r²SCAN on r²SCAN+rVV10 geometries predicts that a free-standing (-111) slab of monoclinic (P21/c) ZrO2 with 6 cation layers (with 2 H2O taken up on each face, doped with 1 Ti for Zr per 44 Å² cell, dopants in the middle layers) (remark: not checked against measurements) has a solution energy (taking up rutile TiO2 and giving off monoclinic ZrO2) of 0.382 eV per Ti.